[transition-state theory on optB88-vdW//r2SCAN+rVV10] amorphous HfO2 with 6.7 OH/nm², reaction Hf(NMe2)4 → HfC8H24N4(H)* (in which the surface's O-H bond parts, with what it took from the surface in brackets; Hf(NMe2)4 = tetrakis(dimethylamido)hafnium) at a full inhibitor layer of aniline (bound by aniline + OH* → C6H6N* + H2O; 4.2 per nm²), 1.19 nm² cell, gas at 10 Pa (remark: not checked against measurements; a product has no bond to the surface, and might desorb; one patch of a glass that a learned potential made; with estimated vibrations): log10 of the reverse rate constant in s⁻¹ (250 °C) = 3.3
[transition-state theory on optB88-vdW//r2SCAN+rVV10] amorphous Al2O3 with 7.2 OH/nm², reaction OH* + Hacac → acac* + H2O (Hacac = acetylacetone (enol)), 1.11 nm² cell, gas at 10 Pa (remark: r2SCAN+rVV10 missed its lab check on sticking probabilities; one patch of a glass that a learned potential made; other bonds change too; the slab has a lower form): log10 of the reverse rate constant in s⁻¹ (250 °C) = 10.5
[transition-state theory on rev-vdW-DF2//r2SCAN+rVV10] amorphous SiO2 with 4.1 OH/nm², reaction O-H* + Al(iBu)3 → O-Al(iBu)2* + isobutane (Al(iBu)3 = triisobutylaluminium), 1.45 nm² cell, gas at 10 Pa (remark: this method missed its lab check on sticking probabilities; one patch of a glass that a learned potential made; the reference surface relaxed to a lower form; the slab has a lower form): log10 of the reverse rate constant in s⁻¹ (250 °C) = -5.0, log10 of the reaction probability per collision (250 °C) = 0.0
[transition-state theory on optB88-vdW//r2SCAN+rVV10] bare Ru(0001), reaction Ru(EtCp)(dmpd) → C14H19Ru* + H* (by C-H scission; Ru(EtCp)(dmpd) = (2,4-dimethylpentadienyl)(ethylcyclopentadienyl)ruthenium), 1.01 nm² cell, gas at 10 Pa (remark: r2SCAN+rVV10 missed its lab check on sticking probabilities; a lower path may exist): log10 of the reverse rate constant in s⁻¹ (250 °C) = 5.3, log10 of the reaction probability per collision (250 °C) = 0.0
[transition-state theory on optB88-vdW//r2SCAN+rVV10] bare Mo(110) surface, reaction MoCl5 → MoCl4* + Cl* at a full inhibitor layer of benzenethiol (bound by PhSH → C6H5* + S* + ½ H2; 2.0 per nm²), less one molecule per cell,, 1.54 nm² cell, gas at 10 Pa (remark: not checked against measurements; from a constrained structure, not a true saddle; other bonds change too; with estimated vibrations): log10 of the reverse rate constant in s⁻¹ (400 °C) = 10.5
[transition-state theory on optB88-vdW//r2SCAN+rVV10] bare Cu(111), reaction RuO4 → RuO3* + O* at a full inhibitor layer of 1-hexyne (bound by BuCCH → C6H9* + ½ H2; 6.1 per nm²), 1.48 nm² cell, gas at 10 Pa (remark: not checked against measurements; each molecule is taken to wait as the bound ion; from a constrained structure, not a true saddle; the inhibitors move aside, over an unknown barrier; the rate leaves out the wait in a deeper state, so may be far too fast; the top may be a constrained point on the way into the layer; with estimated vibrations): log10 of the reverse rate constant in s⁻¹ (250 °C) = -2.8, log10 of the reaction probability per collision (250 °C) = -7.9
[transition-state theory on r2SCAN+rVV10] clean C54-TiSi2(001), reaction aniline → NHPh* + H* (by N-H scission, with further changes of bonds), 1.57 nm² cell, gas at 10 Pa (remark: this method missed its lab check on sticking probabilities; other bonds change too; the slab has a lower form): log10 of the reverse rate constant in s⁻¹ (250 °C) = 3.6, log10 of the reaction probability per collision (250 °C) = 0.0
[transition-state theory on rev-vdW-DF2//r2SCAN+rVV10] non-crystalline Si3N4 with 4.3 surface NH2 and 4.3 surface NH per square nanometer, reaction N-H* + SiH3Cl → N-SiH3* + HCl, 1.16 nm² cell, gas at 10 Pa (remark: this method missed its lab check on sticking probabilities; its edge-sharing tetrahedra may be unusually reactive; one patch of a glass that a learned potential made; the adsorbed by-product has given its proton to another atom; the slab has a lower form): log10 of the reverse rate constant in s⁻¹ (250 °C) = 5.5
[transition-state theory on rev-vdW-DF2//r2SCAN+rVV10] Cl-capped silicon (100)-(2×1) surface, one Cl on each atom of the dimers, reaction HfCl4 → HfCl4 (which only trades Cl with the surface, and is left with no bond to it), 1.18 nm² cell, gas at 10 Pa (remark: this method missed its lab check on sticking probabilities; a product has no bond to the surface, and might desorb): log10 of the reverse rate constant in s⁻¹ (250 °C) = 3.6
[transition-state theory on optB88-vdW//r2SCAN+rVV10] Cu2O(100) slab with 5.6 bridge-bonded OH per nm² (native Cu oxide model), reaction [C2H5O]* + HfCl4 → Cl* + [C2H5O]HfCl3 at a full inhibitor layer of ethanol (bound by EtOH + OH* → C2H5O* + H2O; 5.6 per nm²), 1.43 nm² cell, gas at 10 Pa (remark: not checked against measurements; a higher saddle may lie on the way; an unconfirmed saddle; other bonds change too; with estimated vibrations): log10 of the reverse rate constant in s⁻¹ (250 °C) = -3.3
[transition-state theory on optB88-vdW//r2SCAN+rVV10] bare Co(0001) surface, reaction [C2H3O2]* + MoCl5 → Cl* + [C2H3O2]MoCl4* at a full inhibitor layer of acetic acid (bound by AcOH → C2H3O2* + ½ H2; 6.8 per nm²), 1.47 nm² cell, gas at 10 Pa (remark: not checked against measurements; a chelated product may be lower; a product has no bond to the surface, and might desorb; an unconfirmed saddle; each molecule is taken to wait as the bound ion; with estimated vibrations): log10 of the reverse rate constant in s⁻¹ (400 °C) = -3.3
[transition-state theory on optB88-vdW//r2SCAN+rVV10] a-Si2N2O with NH2, OH and NH surface densities of 1.7, 3.4 and 3.4 nm⁻², reaction O-H* + Hf(NMe2)4 → O-Hf(NMe2)3* + HNMe2 (with further changes of bonds; Hf(NMe2)4 = tetrakis(dimethylamido)hafnium), 1.18 nm² cell, gas at 10 Pa (remark: r2SCAN+rVV10 missed its lab check on sticking probabilities; its edge-sharing tetrahedra may be unusually reactive; one patch of a glass that a learned potential made; other bonds change too; the slab has a lower form; with estimated vibrations): log10 of the reverse rate constant in s⁻¹ (250 °C) = 5.3
[transition-state theory on rev-vdW-DF2//r2SCAN+rVV10] bare NiSi(010) surface, indexed in Pnma with b as the shortest axis, reaction [C4H9S]* + HfCl4 → Cl* + [C4H9S]HfCl3* at a full inhibitor layer of butanethiol (bound by BuSH → C4H9S* + H*; 4.4 per nm²), 1.13 nm² cell, gas at 10 Pa (remark: not checked against measurements; other bonds change too; the slab has a lower form; with estimated vibrations): log10 of the reverse rate constant in s⁻¹ (250 °C) = 4.3
[transition-state theory on optB88-vdW//r2SCAN+rVV10] bare W(110) surface, reaction Hf(OiPr)4 → C12H27HfO4* + H* (by C-H scission; Hf(OiPr)4 = tetraisopropoxohafnium) at a full inhibitor layer of butanethiol (bound by BuSH → C4H9* + S* + ½ H2; 2.7 per nm²), less one molecule per cell,, 1.48 nm² cell, gas at 10 Pa (remark: not checked against measurements; a higher saddle may lie on the way; an unconfirmed saddle; no path to this product was searched; the inhibitors move aside, over an unknown barrier; with estimated vibrations): log10 of the reverse rate constant in s⁻¹ (250 °C) = 1.2
[transition-state theory on r2SCAN+rVV10] a-MoO3 with 4.1 OH/nm² (Mo native oxide model), reaction [C4H9O3P]H* + MoO2Cl2 → [C4H9O3P]MoO2Cl* + HCl at a full inhibitor layer of butylphosphonic acid (bound by BuPO3H2 + OH* → PC4H10O3* + H2O; 3.4 per nm²), 1.46 nm² cell, gas at 10 Pa (remark: not checked against measurements; a chelated product may be lower; from a constrained structure, not a true saddle; one patch of a glass that a learned potential made; with estimated vibrations): log10 of the reverse rate constant in s⁻¹ (400 °C) = 11.9
[transition-state theory on r2SCAN+rVV10] bare TiN(100) surface, reaction MoCl5 → MoCl4* + Cl* at a full inhibitor layer of pivalic acid (bound by tBuCOOH → C5H9O2* + ½ H2; 3.9 per nm²), less one molecule per cell,, 1.78 nm² cell, gas at 10 Pa (remark: not checked against measurements; a product has no bond to the surface, and might desorb; each molecule is taken to wait as the bound ion; with estimated vibrations): log10 of the reverse rate constant in s⁻¹ (400 °C) = 6.6
[transition-state theory on optB88-vdW//r2SCAN+rVV10] AlN(0001), with NH2 on three in four of the top Al atoms and NH3 on the rest, reaction N-H* + MoOCl4 → N-MoOCl3* + HCl, 1.00 nm² cell, gas at 10 Pa (remark: r2SCAN+rVV10 missed its lab check on sticking probabilities; other bonds change too; the adsorbed by-product has given its proton to another atom; the polar slab has an unscreened field): log10 of the reverse rate constant in s⁻¹ (250 °C) = 4.4
[transition-state theory on rev-vdW-DF2//r2SCAN+rVV10] amorphous InGaZnO4 with 6.9 OH/nm², reaction [C6H6N]* + MoO2Cl2 → Cl* + [C6H6N]MoO2Cl at a full inhibitor layer of aniline (bound by aniline + OH* → C6H6N* + H2O; 4.3 per nm²), less one molecule per cell,, 1.16 nm² cell, gas at 10 Pa (remark: not checked against measurements; an unconfirmed saddle; in the adsorbed product the ligand only bridges to the surface; one patch of a glass that a learned potential made; the slab has a lower form; with estimated vibrations): log10 of the reverse rate constant in s⁻¹ (400 °C) = 10.9
[transition-state theory on rev-vdW-DF2//r2SCAN+rVV10] amorphous Ta2O5 with 4.7 OH/nm², reaction [C2H5O]* + HfCl4 → Cl* + [C2H5O]HfCl3 at a full inhibitor layer of ethanol (bound by EtOH + OH* → C2H5O* + H2O; 4.7 per nm²), 1.27 nm² cell, gas at 10 Pa (remark: not checked against measurements; from a constrained structure, not a true saddle; in the adsorbed product the ligand only bridges to the surface; one patch of a glass that a learned potential made; the products lie above the transition state; the slab has a lower form; the top may be a constrained point on the way into the layer; with estimated vibrations): log10 of the reverse rate constant in s⁻¹ (250 °C) = 3.7
[transition-state theory on rev-vdW-DF2//r2SCAN+rVV10] native cobalt oxide, modelled as wurtzite CoO(0001) with 5.7 bridging OH/nm², reaction OH* + aniline → NHPh* + H2O, 1.40 nm² cell, gas at 10 Pa (remark: this method missed its lab check on sticking probabilities; this method nearly closes the oxide's gap): log10 of the reverse rate constant in s⁻¹ (250 °C) = 12.9, log10 of the reaction probability per collision (250 °C) = -1.2
[transition-state theory on rev-vdW-DF2//r2SCAN+rVV10] amorphous TiO2 with 4.1 OH/nm², reaction MoCl5 → MoCl4* + Cl* (with one of the surface's O pulled off it and onto the Mo), 1.46 nm² cell, gas at 10 Pa (remark: this method missed its lab check on sticking probabilities; a higher saddle may lie on the way; one patch of a glass that a learned potential made; other bonds change too): log10 of the reverse rate constant in s⁻¹ (250 °C) = 5.8
[transition-state theory on optB88-vdW//r2SCAN+rVV10] bare Ta(110), reaction HfCl4 → HfCl2* + Cl* + Cl* (in which further bonds part too), 1.23 nm² cell, gas at 10 Pa (remark: r2SCAN+rVV10 missed its lab check on sticking probabilities; a higher saddle may lie on the way; other bonds change too): log10 of the reverse rate constant in s⁻¹ (250 °C) = 10.6
[transition-state theory on r2SCAN+rVV10] hydroxylated monoclinic ZrO2(-111), with 4.5 bridging OH per nm², reaction Zr(NMe2)4 → Zr(NMe2)3* + NMe2* (Zr(NMe2)4 = tetrakis(dimethylamido)zirconium) at a full inhibitor layer of (dimethylamino)trimethylsilane (bound by SiMe3(NMe2) + H* → SiC3H9* + C2H7N; 3.0 per nm²), 1.33 nm² cell, gas at 10 Pa (remark: not checked against measurements; a higher saddle may lie on the way; from a constrained structure, not a true saddle; other bonds change too; with estimated vibrations): log10 of the reverse rate constant in s⁻¹ (250 °C) = -3.8
[transition-state theory on optB88-vdW//r2SCAN+rVV10] bare Pt(111), reaction MoCl5 → MoCl4* + Cl* at a full inhibitor layer of 3-hexyne (bound by hexyne → C6H9* + ½ H2; 3.0 per nm²), 1.67 nm² cell, gas at 10 Pa (remark: not checked against measurements; a surface atom is drawn up, over an unknown barrier; an unconfirmed saddle; each molecule is taken to wait as the bound ion; with estimated vibrations): log10 of the reverse rate constant in s⁻¹ (400 °C) = 9.7